an C atom in an interstitial site of the asymmetric 70° (10 -6 -4 1)/(8 -6 -2 -9) GB in hcp Ru (site no. 1 of 94 in order of increasing energy from a machine-learning potential, 0.99 solutes per nm²) was studied in RPBE (remark: not checked against measurements), where its segregation energy from its most stable site in bulk Ru (negative if bound) equals -1.36 eV.